Simulation summary

1. Rb<sub>2</sub>BiSbO<sub>4</sub> in C2, under uniaxial strain of +1.5% in the [100] direction: vdW-DF-cx (remark: doubtful: it relaxed to a cell whose proportions differ from the given one's by over 8%) E(ε) − E(0) 0.642 meV/atom, uniaxial stress (tension positive) 0.660 GPa